Calculated properties

We ran GFN1-xTB (tight binding) on Ge3SnSi4 (Cm) and found that its enthalpy of mixing ΔH_mix from the I-42m end members Ge3Si5 and Ge3Sn5 is -25.12 meV per atom.